crystal, space group, theory, a-axis lattice constant [Å], unit-cell edge length c [Å], theoretical density [g cm⁻³], mean distance to the closest neighbouring atom [Å], minimum distance between any two atoms [Å]
ZrFeSb, #186, DFT (PBEsol), 4.304, 6.645, 8.375, 2.612, 2.579